Calculated properties

- LaAuO(112̄0) surface in R3̄m, 8.1 Å slab: r²SCAN+D3(BJ)-ATM surface energy 0.87 J/m²
- PtNi₅Al₆(010) surface in Cmmm, 12.3 Å slab: DFT-PBEsol surface energy 1.79 J/m²
- ScPd₂In₇(100) surface in I4/mmm, 6.8 Å slab: DFT (LDA) (remark: doubtful: it includes the strain energy of another functional's geometry) surface energy 1.06 J/m²
- HfPd₄In₃(100) surface in I4/mmm, 4.6 Å slab: DFT-HSE06 (remark: doubtful: it includes the strain energy of another functional's geometry) surface energy 1.08 J/m²